Calculated properties

intermediate of the gas-phase protolysis Co(EtCp)2 + HCl → Co(EtCp)Cl + EtCpH, doublet, whose only reacting bonds are the old Co-C and the new H-C; EtCpH: 1-ethylcyclopentadiene by ωB97X-D3(BJ) → entropy at 298 K and 1 bar relative to the separated reactants -137.8 J/(mol K), total Hirshfeld charge on the first reactant's atoms 0.52 e, net spin population on the first reactant's atoms 0.97
thermal ALD of NiSi on Ni/Si-terminated NiSi(010) (axes b < a < c) from Ni(CH2CHCH2)Cp, then SiH3N(CH3)2, doses: 10 Pa for 2 s then 100 Pa for 10 s, with 5 s purges by a mean-field microkinetic model on RPBE//rev-vdW-DF2 (worse than guessing on published processes) (remark: this model missed its lab check; growth from the precursor alone may be false; the precursor already loosens a ligand as it lands; the model has no sink for the precursor's carbon, so any that stays limits growth; saturation is unsure, as dense layers rebuild the surface; unlimited, CVD-like growth from an endless supply of gas, with solid C favoured) → net Ni growth per cycle (400 °C) 7.9 atoms/nm², net Si growth per cycle (400 °C) 8.4 atoms/nm²